r²SCAN gives AcMnTeO6 [P-31c] a calculated VBM–CBM gap of 0.00 eV.
GGA-PBEsol gives In2Al2AsSb3 [Fmm2] an electron band mass of 0.04 m0.
GGA-PBEsol predicts that Ti8Pb [I4/mmm] has an atomic volume of 17.3 Å^3/atom.
HSE predicts that RbSeO₂F [P2₁/m] (+1.6% biaxial strain in the (001) plane) has a calculated minimum direct energy gap of 5.250 eV, a hole conductivity effective mass (directional harmonic mean) of 3.752 m0, an E(ε) − E(0) of 0.944 meV/atom and an average in-plane stress (tensile positive) of 0.569 GPa.
RPA@r2SCAN predicts that COS [R3m] has a ΔH_f of -0.60 eV/atom.
r²SCAN predicts that BaCa₃Sn₂Sb₄ [C2] (at 4 GPa) has an electronic DOS in a window of about ±0.2 eV centered on the Fermi energy of 0.329 states/eV per atom.
r²SCAN predicts that CaNb₂S₆ [C2/m] has a crystallographic density D_x of 3.147 g/cm³, an average nearest-neighbour interatomic distance of 2.363 Å, a cell parameter a of 11.95 Å, a length of lattice vector b of 4.620 Å, a cell parameter along the c axis of 8.838 Å and a conventional unit cell angle β of 115.2 degrees.
HLE16 gives C₁₂H₁₄N₄O₂ [P2₁/c] (at 6 GPa) (remark: doubtful) a hole conductivity effective mass (directional harmonic mean) of 7.598 m0.
HSE predicts that CuC2N3 [Pnma] (-2% biaxial strain in the (001) plane) (remark: doubtful: it relaxed to a cell whose proportions differ from the given one's by over 8%) has an atomic volume of 17.1 Å^3/atom.
r²SCAN predicts that BaCu4Se3 [Cmcm] (+3% biaxial strain in the (100) plane) has a cell parameter a of 4.026 Å, a length of lattice vector b of 15.53 Å, a cell parameter along the c axis of 10.65 Å, a crystallographic density D_x of 6.266 g/cm³, an average nearest-neighbour interatomic distance of 2.536 Å and a shortest Cu–neighbor distance in the first coordination shell of 2.387 Å.
MACE-MPA-0 (machine-learned potential) predicts that Ta₆Zr₆PdPt₃ [R3] has a lowest zone-centre optic mode frequency (negative when imaginary) of 57.26 cm^-1.
PET-OMat-S (machine-learned potential) gives Hf2Pd3Si4 [P-3m1] (remark: without LO-TO splitting) a maximum zone-center phonon frequency (no LO-TO splitting) of 303 cm^-1.